Relaxed structures from a DFT study of the gas-phase ligand exchange Mo(CH2CHCH2)Cp(CO)2 + AlH(CH3)2 → MoHCp(CO)2 + Al(CH2CHCH2)(CH3)2

They can include metastable forms and fragments. Learned potentials proposed many of the starting structures.

The reactants' complex (1 Al, 12 C, 17 H, 1 Mo and 2 O atoms, singlet), relaxed in ωB97X-D3(BJ):
33
pbc="F F F"
Mo 0.166 -0.989 0.921
C -1.163 0.341 2.271
H -1.704 1.065 1.657
H -1.754 -0.161 3.043
C 0.219 0.541 2.504
H 0.692 0.126 3.399
C 1.015 1.085 1.464
H 2.099 1.124 1.606
H 0.594 1.878 0.84
C 1.964 -2.154 1.941
H 2.753 -1.633 2.484
C 1.955 -2.426 0.546
H 2.744 -2.172 -0.161
C 0.739 -3.107 0.242
H 0.442 -3.483 -0.736
C 0.008 -3.262 1.462
H -0.955 -3.759 1.572
C 0.767 -2.676 2.507
H 0.477 -2.625 3.557
C -1.683 -1.047 0.241
O -2.754 -1.102 -0.165
C 0.392 -0.003 -0.667
O 0.528 0.613 -1.67
Al -0.718 2.206 -2.147
C 0.595 3.45 -2.909
H 1.073 3.042 -3.817
H 1.399 3.701 -2.195
H 0.119 4.403 -3.2
C -1.998 1.273 -3.306
H -2.509 0.446 -2.783
H -2.788 1.958 -3.662
H -1.515 0.85 -4.205
H -1.202 2.497 -0.634

An intermediate (1 Al, 12 C, 17 H, 1 Mo and 2 O atoms, singlet), relaxed in ωB97X-D3(BJ):
33
pbc="F F F"
Mo 0.277 1.088 -0.382
C -0.415 -1.921 -1.628
H -1.239 -2.56 -1.996
H 0.48 -2.2 -2.209
C -0.778 -0.485 -1.914
H -0.593 -0.122 -2.932
C -1.704 0.242 -1.156
H -2.246 1.07 -1.622
H -2.215 -0.254 -0.326
C -1.076 2.393 1.026
H -2.16 2.299 1.079
C -0.141 1.698 1.834
H -0.389 0.975 2.61
C 1.178 2.092 1.452
H 2.104 1.749 1.911
C 1.058 3.048 0.399
H 1.877 3.591 -0.069
C -0.345 3.222 0.13
H -0.78 3.909 -0.595
C 0.52 1.857 -2.234
O 0.703 2.294 -3.275
C 2.011 0.235 -0.831
O 3.055 -0.179 -1.059
Al -0.041 -2.091 0.315
C 1.702 -2.821 0.866
H 2.513 -2.636 0.144
H 2.027 -2.415 1.841
H 1.629 -3.916 0.995
C -1.548 -2.391 1.557
H -2.455 -1.803 1.331
H -1.262 -2.166 2.6
H -1.851 -3.454 1.539
H 0.107 -0.346 0.598
